α-cristobalite SiO2(101) with an F coverage of 4.9 nm⁻², ligand transfer F* + SnCl4 → Cl* + SnFCl3, which hands Cl to a top Si atom (originally bonded to 3 O and 1 F), 1.63 nm² slab cell; transition-state theory on RPBE//r2SCAN+rVV10 (remark: r2SCAN+rVV10 missed its lab check on barriers); log10 of the rate of crossing the barrier in s⁻¹ (from the gas at 1 Torr, per free site, 150 °C): -27.4; log10 of the rate of crossing the barrier in s⁻¹ (from the gas at 1 Torr, per free site, 250 °C): -22.1; log10 of the rate of crossing the barrier in s⁻¹ (from the gas at 1 Torr, per free site, 350 °C): -18.4